Simulation summary

Compound  Symmetry  System  Functional  Remark  Result
Hf2ZrTi3N6  C2/m  -  HSE06  without LO-TO splitting  highest Γ-point phonon frequency 557 cm-1
TiPtSSe3  Pm  +1.5% biaxial strain in the (100) plane  PBEsol+DMFT  -  maximum dynamically screened moment of a d shell in the paramagnetic state 0.000 μ_B; largest equal-time local magnetic moment of any d shell 1.474 μ_B